## In-Ga-Zn oxide (amorphous, 1:1:4 metal atomic ratio), Ga atom (with a share of the trapped electrons; neighbours O at 1.81, 1.84 and 1.87 Å; nearest metal In at 2.65 Å; 2.96 Å from the defect) at interstitial H (charge -1; as a hydroxyl; nearest metals Zn at 2.5 Å, Zn at 2.7 Å, Zn at 2.8 Å, Zn at 2.8 Å and Ga at 3.0 Å)
r2SCAN meta-GGA results
remark: such values missed their lab check; a learned potential made the glass; metals trap two of the electrons, and in HSE06 such forms are almost never as stable as charge +1
C_Q (e²qQ/h) of ⁷¹Ga: 16.5 MHz
asymmetry parameter of the nuclear quadrupole interaction: 0.72